At the HSE06@PBE level, CdZnW2O8 (P2) (+3% shear strain between [001] and [010]) shows a computed direct gap E_g,dir of 4.774 eV. At the DFT-PBE level, simple cubic Sb (under an applied pressure of 2 GPa) shows a Fermi velocity averaged over the Fermi surface of 16.09 10⁵ m/s.